Relaxed structures from a DFT study of interstitial Cu at the As core of the perfect 60° dislocation in GaAs (F-43m)

They can include metastable forms and reference structures, such as a clean host or a free molecule. Learned potentials proposed many of the starting structures, and made any amorphous part.

The defect in the dipole's cell (As288CuGa288, charge -1), relaxed in r2SCAN:
577
Lattice="18.9511 -19.7375 -0.8986 22.6495 19.7375 0.508 0 0 16.0337" pbc="T T T"
As 24.826 -0.433 -0.223
As 23.016 -3.708 0.015
Ga 18.334 -2.877 -0.003
Ga 25.322 -2.87 0.018
Ga 23.184 -6.172 0.141
As 16.095 -3.748 0.073
As 20.648 -16.866 0.203
Ga 23.034 -16.037 0.186
As 23.2 -13.564 0.23
Ga 25.563 -12.76 0.245
As 25.609 -10.267 0.232
Ga 20.935 -9.456 0.217
As 20.877 -6.994 0.16
As 27.959 -6.919 0.21
Ga 16.269 -6.191 0.213
As 30.335 -3.434 0.191
Ga 16.129 -16.042 0.262
As 16.284 -13.587 0.32
Ga 18.59 -12.747 0.258
As 18.63 -10.289 0.26
Ga 27.958 -9.441 0.273
Ga 30.299 -5.992 0.275
Ga 14.075 -9.487 0.377
As 14.016 -7.065 0.38
Ga 11.65 -3.036 0.414
As 11.138 -0.666 0.423
As 11.79 -10.293 0.501
Ga 32.873 -2.739 0.494
Ga 9.476 -6.375 0.612
As 7.162 -7.051 0.714
As 9.471 -3.991 0.725
As 40.421 -0.441 0.66
As 33.5 -0.319 0.736
Ga 35.912 0.442 0.69
As 36.465 2.864 0.833
Ga 5.18 -2.852 0.859
As 5.721 -0.436 1.043
Ga 1.196 0.436 1.036
Ga 32.141 3.968 1.004
Ga 34.45 7.039 0.953
Ga 8.151 0.367 1.06
As 8.851 2.77 1.102
As 29.905 3.109 1.141
As 32.136 6.356 1.055
Ga 27.566 7.076 1.238
Ga 29.818 10.281 1.157
Ga 11.399 3.481 1.301
As 11.327 6.022 1.259
Ga 13.664 6.931 1.336
As 13.661 9.453 1.282
As 27.526 9.495 1.253
Ga 25.335 13.593 1.333
Ga 25.451 3.744 1.416
As 18.419 6.158 1.418
As 25.318 6.189 1.354
Ga 20.72 6.988 1.41
As 20.675 9.449 1.378
Ga 16.004 10.276 1.353
Ga 22.978 10.285 1.35
As 23.031 12.74 1.376
As 16.064 12.763 1.356
Ga 18.424 13.558 1.396
As 25.508 16.042 1.407
As 16.316 2.841 1.524
As 23.218 2.862 1.513
Ga 18.599 3.693 1.528
As 18.618 16.021 1.456
Ga 20.993 16.862 1.461
As 14.465 -0.536 1.563
Ga 16.697 0.389 1.688
Ga 23.622 0.422 1.738
As 21.366 -0.439 1.755
As 28.275 -0.357 1.777
As 19.519 -3.717 2.023
Ga 21.794 -2.879 1.987
As 26.605 -3.656 2.067
Ga 14.939 -2.927 2.069
Ga 28.949 -2.771 2.125
Ga 30.269 0.904 2.068
Ga 19.543 -16.029 2.213
Ga 22.051 -12.741 2.233
As 22.099 -10.272 2.224
Ga 24.428 -9.452 2.225
As 17.423 -7.014 2.217
As 24.39 -6.974 2.162
Ga 19.701 -6.172 2.154
Ga 26.718 -6.137 2.189
As 17.204 -16.889 2.253
As 19.718 -13.569 2.255
Ga 15.189 -12.735 2.337
As 29.12 -10.316 2.301
Ga 17.489 -9.461 2.267
As 31.475 -6.886 2.312
As 15.206 -10.3 2.366
Ga 12.878 -6.274 2.405
As 12.761 -3.863 2.395
Ga 10.645 -9.526 2.529
Ga 33.852 -6.123 2.455
As 34.01 -3.638 2.505
As 10.62 -7.129 2.586
Ga 36.447 -2.865 2.566
Ga 6.078 -6.205 2.745
As 36.965 -0.435 2.683
Ga 39.349 0.416 2.671
As 6.16 -3.775 2.842
Ga 8.463 -3.091 2.773
Ga 32.571 0.729 2.785
Ga 35.466 3.785 2.856
As 35.546 6.207 2.936
As 2.276 -0.417 3.032
As 33.174 3.084 2.977
As 9.06 -0.725 3.079
Ga 4.663 0.431 3.051
As 5.217 2.86 3.09
Ga 7.674 3.615 3.113
Ga 31.001 7.114 3.083
As 30.969 9.515 3.138
Ga 28.765 3.905 3.164
As 7.768 6.112 3.155
As 28.722 6.311 3.224
Ga 10.146 6.891 3.241
As 12.684 2.707 3.343
As 24.118 9.458 3.346
Ga 12.489 10.319 3.265
Ga 26.399 10.308 3.274
As 26.429 12.743 3.321
Ga 13.156 0.236 3.444
As 26.602 2.915 3.426
As 14.886 6.124 3.368
As 21.891 6.162 3.418
Ga 17.212 6.967 3.406
Ga 24.168 7.01 3.363
As 17.182 9.445 3.366
Ga 19.51 10.265 3.382
As 19.572 12.73 3.397
Ga 21.902 13.565 3.39
Ga 24.437 16.888 3.427
Ga 15.003 3.637 3.456
Ga 22.06 3.707 3.51
As 22.098 16.021 3.453
As 19.794 2.86 3.552
As 17.913 -0.447 3.736
Ga 20.171 0.412 3.725
Ga 27.045 0.499 3.728
As 24.826 -0.432 3.785
As 23.016 -3.705 4.021
Ga 18.341 -2.882 4.01
Ga 25.322 -2.87 4.026
Ga 23.182 -6.168 4.148
As 16.105 -3.757 4.09
As 20.652 -16.865 4.208
Ga 23.039 -16.035 4.204
As 23.198 -13.564 4.238
As 25.61 -10.277 4.238
Ga 20.934 -9.455 4.225
As 20.877 -6.993 4.166
As 27.958 -6.921 4.219
Ga 16.274 -6.197 4.225
As 30.335 -3.436 4.2
Ga 16.124 -16.043 4.267
As 16.283 -13.589 4.326
Ga 25.565 -12.774 4.257
Ga 18.588 -12.745 4.266
As 18.629 -10.288 4.266
Ga 27.956 -9.444 4.286
Ga 30.299 -5.994 4.285
Ga 14.077 -9.488 4.386
As 14.02 -7.067 4.39
Ga 11.648 -3.025 4.417
As 11.144 -0.65 4.398
As 11.792 -10.296 4.509
Ga 32.873 -2.741 4.503
Ga 9.478 -6.375 4.616
As 7.164 -7.053 4.724
As 9.473 -3.994 4.731
As 40.425 -0.441 4.663
As 33.5 -0.321 4.744
Ga 35.911 0.441 4.698
As 36.461 2.863 4.84
Ga 5.173 -2.857 4.875
Ga 1.202 0.437 5.043
Ga 32.142 3.968 5.013
Ga 34.451 7.037 4.962
As 5.706 -0.441 5.068
Ga 8.135 0.328 5.06
As 8.826 2.741 5.138
As 29.906 3.109 5.15
As 32.137 6.356 5.063
Ga 27.567 7.076 5.247
Ga 29.819 10.279 5.166
Ga 11.361 3.442 5.301
As 11.318 5.998 5.271
Ga 13.652 6.917 5.347
As 13.657 9.442 5.291
As 27.526 9.494 5.262
Ga 25.334 13.589 5.342
Ga 25.455 3.745 5.427
As 18.41 6.152 5.426
As 25.319 6.189 5.363
Ga 20.714 6.983 5.417
As 20.671 9.444 5.386
Ga 16 10.268 5.362
Ga 22.975 10.282 5.358
As 23.028 12.737 5.385
As 16.061 12.758 5.364
Ga 18.421 13.555 5.404
As 25.503 16.039 5.419
As 16.26 2.834 5.504
As 23.224 2.861 5.527
Ga 18.562 3.686 5.521
As 18.617 16.018 5.463
Ga 20.994 16.861 5.467
As 14.455 -0.545 5.561
Ga 16.682 0.386 5.689
Ga 23.629 0.422 5.749
As 21.375 -0.441 5.768
As 28.274 -0.358 5.785
As 19.526 -3.72 6.034
Ga 21.799 -2.882 5.999
As 26.604 -3.657 6.075
Ga 14.934 -2.933 6.076
Ga 28.948 -2.771 6.133
Ga 30.27 0.903 6.075
Ga 19.535 -16.029 6.217
Ga 22.049 -12.739 6.244
As 22.097 -10.27 6.231
Ga 24.426 -9.448 6.228
As 17.428 -7.02 6.228
As 24.389 -6.972 6.166
Ga 19.705 -6.175 6.164
Ga 26.717 -6.138 6.198
As 17.198 -16.889 6.257
As 19.716 -13.568 6.262
Ga 15.191 -12.741 6.345
As 29.119 -10.325 6.31
Ga 17.492 -9.466 6.277
As 31.474 -6.891 6.32
As 15.21 -10.309 6.371
Ga 12.874 -6.272 6.409
As 12.753 -3.859 6.4
Ga 10.645 -9.528 6.536
Ga 33.851 -6.126 6.464
As 34.011 -3.64 6.513
As 10.618 -7.132 6.592
Ga 36.448 -2.866 6.574
As 36.967 -0.436 6.69
Ga 39.352 0.415 6.677
Ga 6.075 -6.208 6.753
Ga 8.461 -3.104 6.777
Ga 32.572 0.728 6.791
As 6.156 -3.78 6.855
Ga 35.467 3.784 6.865
As 35.546 6.205 6.944
As 2.264 -0.421 7.043
As 33.175 3.083 6.985
As 9.042 -0.739 7.078
Ga 4.647 0.429 7.079
As 5.205 2.857 7.11
Ga 7.662 3.605 7.149
Ga 31.002 7.114 7.092
As 30.969 9.514 7.147
Ga 28.767 3.904 7.173
As 7.763 6.104 7.17
As 28.723 6.31 7.233
Ga 10.142 6.878 7.259
Ga 12.487 10.312 7.276
Ga 26.395 10.306 7.282
As 26.426 12.739 7.33
Ga 13.136 0.227 7.435
As 12.666 2.7 7.352
As 26.606 2.913 7.436
As 14.879 6.117 7.378
As 21.886 6.16 7.426
Ga 17.204 6.962 7.416
Ga 24.164 7.008 7.371
As 17.178 9.44 7.375
As 24.114 9.455 7.354
Ga 19.506 10.261 7.39
As 19.568 12.726 7.405
Ga 21.898 13.562 7.398
Ga 24.429 16.886 7.439
As 19.771 2.858 7.548
Ga 14.986 3.63 7.465
Ga 22.043 3.705 7.511
As 22.092 16.018 7.461
As 17.915 -0.449 7.732
Ga 20.17 0.411 7.729
Ga 27.047 0.498 7.738
As 24.827 -0.433 7.797
As 23.018 -3.708 8.033
Ga 18.341 -2.884 8.015
Ga 25.323 -2.87 8.036
As 16.106 -3.763 8.095
As 20.633 -16.867 8.212
Ga 23.01 -16.035 8.213
As 23.196 -13.563 8.245
As 25.607 -10.263 8.239
Ga 20.935 -9.457 8.235
As 20.878 -6.994 8.178
As 27.959 -6.923 8.227
Ga 16.275 -6.202 8.231
Ga 23.184 -6.172 8.158
As 30.335 -3.436 8.208
Ga 16.13 -16.043 8.279
As 16.284 -13.589 8.337
Ga 25.56 -12.753 8.263
Ga 18.589 -12.748 8.277
As 18.63 -10.29 8.278
Ga 27.959 -9.446 8.297
Ga 30.299 -5.994 8.293
Ga 14.079 -9.5 8.388
As 14.024 -7.082 8.384
Ga 11.636 -3.027 8.422
As 11.123 -0.653 8.392
As 11.791 -10.297 8.517
Ga 32.873 -2.74 8.51
Ga 9.474 -6.38 8.621
As 7.16 -7.055 8.733
As 9.466 -4.002 8.737
As 40.422 -0.443 8.672
Ga 35.914 0.442 8.706
As 33.501 -0.32 8.752
As 36.465 2.864 8.85
Ga 5.162 -2.86 8.888
Ga 32.143 3.966 9.022
Ga 34.451 7.036 8.97
As 5.694 -0.45 9.079
Ga 8.146 0.273 9.094
Ga 1.197 0.432 9.058
As 32.136 6.354 9.072
As 8.801 2.717 9.162
As 29.908 3.107 9.159
Ga 29.816 10.278 9.173
Ga 11.327 3.43 9.314
As 11.312 5.99 9.29
Ga 27.565 7.074 9.254
As 13.655 9.437 9.302
As 27.524 9.492 9.27
Ga 25.449 3.743 9.432
As 18.405 6.15 9.435
As 25.317 6.187 9.37
Ga 13.646 6.909 9.361
Ga 20.71 6.98 9.425
As 20.668 9.441 9.394
Ga 15.997 10.265 9.371
Ga 22.972 10.279 9.366
As 23.024 12.734 9.393
As 16.06 12.755 9.373
Ga 18.42 13.553 9.413
Ga 25.328 13.587 9.35
As 25.494 16.035 9.427
As 14.476 -0.558 9.543
As 16.253 2.831 9.515
As 23.216 2.86 9.529
Ga 18.553 3.684 9.527
As 18.616 16.017 9.471
Ga 20.992 16.859 9.477
Ga 16.693 0.384 9.687
As 21.366 -0.44 9.778
As 28.275 -0.358 9.795
Ga 23.622 0.421 9.757
As 19.521 -3.717 10.044
Ga 21.796 -2.881 10.007
As 26.605 -3.657 10.084
Ga 14.94 -2.94 10.082
Ga 28.95 -2.771 10.142
Ga 30.271 0.903 10.086
Ga 19.543 -16.032 10.234
As 22.099 -10.272 10.241
Ga 24.429 -9.453 10.24
As 17.424 -7.016 10.24
As 24.391 -6.976 10.178
Ga 19.702 -6.173 10.174
Ga 26.718 -6.138 10.206
As 17.204 -16.89 10.27
As 19.719 -13.571 10.273
Ga 22.052 -12.742 10.253
As 29.12 -10.33 10.32
Ga 17.49 -9.463 10.287
As 31.475 -6.889 10.328
Ga 15.19 -12.737 10.356
As 15.207 -10.303 10.384
Ga 12.882 -6.303 10.403
As 12.767 -3.898 10.382
Ga 10.642 -9.531 10.545
Ga 33.851 -6.124 10.472
As 34.011 -3.639 10.52
As 10.615 -7.135 10.599
Ga 36.448 -2.865 10.582
As 36.969 -0.436 10.698
Ga 39.354 0.415 10.688
Ga 6.064 -6.21 10.759
Ga 8.427 -3.076 10.751
Ga 32.573 0.729 10.802
As 6.135 -3.789 10.869
Ga 35.468 3.785 10.874
As 33.176 3.084 10.994
As 35.546 6.207 10.954
As 2.269 -0.425 11.052
Ga 4.664 0.404 11.118
As 5.172 2.847 11.1
Ga 7.594 3.634 11.136
Ga 31 7.111 11.099
As 8.836 -0.721 11.201
Ga 28.764 3.903 11.18
As 7.759 6.129 11.16
As 28.721 6.309 11.241
As 30.966 9.51 11.155
Ga 10.152 6.866 11.294
Ga 12.484 10.313 11.286
Ga 26.392 10.302 11.29
As 26.418 12.734 11.337
Ga 13.231 0.285 11.421
As 12.665 2.708 11.373
As 26.601 2.913 11.442
As 14.875 6.121 11.394
As 21.886 6.159 11.433
Ga 17.202 6.962 11.426
Ga 24.163 7.006 11.378
As 17.178 9.44 11.384
As 24.112 9.453 11.362
Ga 19.506 10.261 11.399
As 19.568 12.726 11.414
Ga 21.898 13.562 11.408
Ga 14.988 3.636 11.486
Ga 22.044 3.704 11.517
As 22.091 16.017 11.471
Ga 24.428 16.886 11.452
As 19.773 2.859 11.552
Ga 20.159 0.413 11.742
Ga 27.044 0.497 11.746
As 17.898 -0.442 11.75
As 24.825 -0.434 11.803
As 23.016 -3.708 12.041
Ga 18.338 -2.875 12.026
Ga 25.322 -2.871 12.044
As 11.155 -0.832 11.978
As 16.102 -3.751 12.109
As 20.65 -16.87 12.229
Ga 23.036 -16.038 12.224
Ga 20.935 -9.457 12.243
As 20.878 -6.994 12.186
As 27.96 -6.92 12.235
Ga 16.269 -6.195 12.244
Ga 23.183 -6.172 12.166
As 30.337 -3.434 12.216
Ga 16.129 -16.043 12.288
As 16.284 -13.588 12.346
As 23.2 -13.565 12.255
Ga 25.567 -12.768 12.27
Ga 18.59 -12.747 12.285
As 18.63 -10.29 12.286
As 25.611 -10.273 12.254
Ga 27.958 -9.442 12.3
Ga 30.3 -5.992 12.3
Ga 14.076 -9.489 12.404
As 14.016 -7.068 12.405
Ga 11.632 -3.161 12.417
As 11.79 -10.294 12.527
Ga 32.875 -2.74 12.519
Ga 9.462 -6.39 12.629
As 7.15 -7.064 12.738
As 9.425 -4.011 12.719
As 40.424 -0.442 12.683
Ga 35.915 0.441 12.715
As 33.504 -0.32 12.76
Ga 5.157 -2.802 12.889
As 36.465 2.863 12.858
Ga 32.142 3.968 13.03
Ga 34.45 7.039 12.98
As 5.788 -0.439 13.087
Ga 1.202 0.429 13.065
Cu 8.06 0.425 13.142
As 8.73 2.761 13.107
As 32.136 6.356 13.081
As 29.906 3.109 13.167
Ga 29.811 10.271 13.182
As 11.327 5.93 13.297
Ga 27.563 7.071 13.263
As 13.659 9.441 13.309
As 27.52 9.488 13.278
Ga 11.297 3.23 13.4
Ga 25.449 3.742 13.44
As 18.413 6.156 13.442
As 25.315 6.186 13.378
Ga 13.622 6.913 13.37
Ga 20.715 6.984 13.432
As 20.672 9.445 13.403
Ga 15.999 10.271 13.379
Ga 22.975 10.282 13.374
As 23.028 12.737 13.402
As 16.062 12.76 13.38
Ga 18.422 13.557 13.421
Ga 25.331 13.594 13.358
As 25.503 16.039 13.438
As 16.266 2.851 13.535
As 23.216 2.86 13.536
Ga 18.564 3.689 13.532
As 18.617 16.02 13.48
Ga 20.993 16.861 13.486
As 14.412 -0.514 13.594
Ga 16.659 0.398 13.701
As 21.366 -0.44 13.784
As 28.275 -0.357 13.802
Ga 23.621 0.421 13.764
Ga 10.648 0.703 13.862
Ga 21.796 -2.881 14.015
As 19.521 -3.717 14.051
As 26.605 -3.656 14.092
Ga 14.926 -2.908 14.083
Ga 28.949 -2.771 14.149
Ga 30.271 0.903 14.09
Ga 19.544 -16.031 14.239
As 22.099 -10.272 14.25
Ga 24.429 -9.453 14.247
As 17.425 -7.016 14.246
As 24.391 -6.976 14.186
Ga 19.702 -6.172 14.181
Ga 26.718 -6.137 14.214
As 17.204 -16.889 14.279
As 19.719 -13.57 14.281
Ga 22.053 -12.741 14.259
As 29.123 -10.317 14.324
Ga 17.491 -9.464 14.295
As 31.476 -6.884 14.336
Ga 15.19 -12.737 14.364
As 15.207 -10.302 14.393
Ga 12.872 -6.277 14.428
As 12.757 -3.861 14.423
Ga 33.852 -6.122 14.48
As 34.012 -3.636 14.531
Ga 10.643 -9.524 14.554
As 10.612 -7.126 14.609
Ga 36.449 -2.864 14.592
As 36.968 -0.435 14.709
Ga 39.353 0.415 14.697
Ga 6.071 -6.206 14.768
Ga 8.457 -3.125 14.783
Ga 32.573 0.728 14.807
As 6.145 -3.779 14.855
Ga 35.468 3.785 14.882
Ga 4.662 0.413 15.043
As 33.175 3.083 15.002
As 35.546 6.207 14.962
As 9.003 -0.744 15.11
As 2.266 -0.424 15.067
As 5.211 2.849 15.122
Ga 7.653 3.635 15.112
Ga 31.001 7.114 15.109
Ga 28.764 3.904 15.189
As 7.769 6.129 15.189
As 28.722 6.31 15.249
Ga 10.157 6.885 15.239
As 30.968 9.514 15.164
Ga 12.487 10.32 15.287
Ga 26.395 10.306 15.299
As 26.424 12.738 15.345
As 12.801 2.802 15.423
As 14.909 6.161 15.392
As 21.887 6.161 15.442
Ga 17.225 6.989 15.432
Ga 24.164 7.008 15.387
As 17.191 9.461 15.392
As 24.114 9.455 15.371
Ga 19.516 10.274 15.407
As 19.574 12.736 15.422
Ga 21.902 13.567 15.415
Ga 13.161 0.323 15.518
As 26.602 2.914 15.45
Ga 15.081 3.691 15.543
Ga 22.047 3.705 15.526
As 22.093 16.021 15.481
Ga 24.428 16.89 15.454
As 19.777 2.861 15.563
As 17.897 -0.443 15.749
Ga 20.158 0.413 15.744
Ga 27.045 0.499 15.754
